Computed values

Q: What does r²SCAN+D3(BJ)+SOC give for ordered Zr4PtIn1.5Ga1.5 in #139 (remark: doubtful: it includes the strain energy of another functional's geometry)?
A: The energy of mixing from Zr4PtIn3 and Zr4PtGa3 in the P4/mmm structure is 25.84 meV/atom.